Simulation summary

According to r²SCAN+rVV10, Ca4In2N [I41/amd, no. 141] has an intraband plasma frequency maximised over crystal directions of 2.93 eV and a difference between the maximum and minimum plasma frequencies of 1.43 eV.

According to DFT (PBEsol), CaGa2Zn2 [I4/mmm, no. 139] has a heat of formation of -0.37 eV/atom.

According to DFT (PBEsol), GeNa3NiSr [P4/nmm, no. 129] (wavelength: 633, thickness: 10) has an average C_abs/V of a small sphere in water (λ = 400–700 nm) of 67.1 μm² per μm³, an average C_abs/V of a small sphere in water (λ = 700–1350 nm) of 5.5 μm² per μm³ and an imaginary part of the interband dielectric function averaged over 800–2500 nm of 26.7.

At the r²SCAN+rVV10 level, AsPSSn [Pmn21, no. 31] shows a magnetization M of 0.00 μ_B/atom.

At the r²SCAN, from the optical spectrum level, CaPtSn [Pnma, no. 62] shows a conduction-electron plasma energy of 3.94 eV.

At the r²SCAN+rVV10 level, Li2MgBi2 [P-3m1] shows a mass per unit volume of 6.35 g/cm3, a formation energy with respect to competing phases of 193 meV per atom, a cohesive energy (E_coh) of 2.32 eV/atom and a density of states at the Fermi level of 0.45 per eV per atom.

According to phonons alone in r²SCAN, at 300 K, AuPbSb [P63mc, no. 186] has an electron mean free path λ at 300 K (r2SCAN) of 5.9 nm.

At the r2SCAN meta-GGA level, CN2Sn [R-3m, no. 166] shows a heat of formation of 0.25 eV/atom.